Q: What does DD-PBE0 on HSE06 geometries give for a Li_{i}-Zr_{Si} pair in α-quartz silica (P3221, #154) (q = 0, S = 1/2, approximately C2 symmetry)?
A: The net spin on all the Li atoms is 0.01 electrons, the net spin on all the O atoms is 0.26 electrons, the net spin on all the Si atoms is 0.01 electrons and the net spin on all the Zr atoms is 0.72 electrons.

Q: What does PBEsol on HSE06 geometries give for a Li_{Mg} center in B1 magnesium oxide (q = +1, S = 1, approx. Cs point group) (remark: HSE06, which gave the structure, may spread the hole too far)?
A: The net spin on all the Li atoms is 0.00 electrons, the net spin on all the Mg atoms is -0.04 electrons and the net spin on all the O atoms is 2.04 electrons.

Q: What does r²SCAN on HSE06 geometries give for Pt on Si's site next to interstitial Li in diamond cubic Si (Fd-3m) (charge 0, spin 1/2, about C1 symmetry) (remark: the ground state is unsure)?
A: The net spin on all the Li atoms is 0.01 electrons, the net spin on all the Pt atoms is 0.22 electrons and the net spin on all the Si atoms is 0.77 electrons.